Calculated properties

According to HSE06, Bi incorporated on the Mo sublattice (Bi_Mo) (site 2 of 5) in Mo5 N8 Ta2 W1 in P3m1 (5% Bi-doped) has a density of states within about 0.4 eV of the Fermi energy of 0.299 states/eV per atom.
According to WC, a neutral Ag-on-In antisite in Ag4InBi in F-43m (24-atom cell) has a calculated energy of the lowest unoccupied state relative to the highest occupied state of 0.000 eV.
According to r2SCAN+D3(BJ), neutral antisite Ti on the I sublattice in TiBr2I in Ama2, No. 40 (calculated in a cell of 32 atoms) has a density of states within about 0.4 eV of the Fermi energy of 0.457 states/eV per atom, a DOS spin polarization near EF of 38.78 % and a largest on-site spin moment of 0.884 μ_B.
According to SCAN+rVV10, Ir incorporated on the Sn sublattice (Ir_Sn) in α-SnS (1 of 16 replaced) has a net magnetic moment of the simulation cell (spin only) of 1.001 μ_B and a largest on-site spin moment of 0.491 μ_B.